rev-vdW-DF2 gives N2H4 on Ru(0001) in the presence of preadsorbed acac (1.9 ligands/nm²) (1.59 nm² cell, acac: acetylacetonate) a net charge of the adsorbed species by Bader analysis of 0.33 e, an adsorption-induced work function shift Δφ of -0.50 eV and a highest harmonic wavenumber of the adsorbate of 3345 cm-1.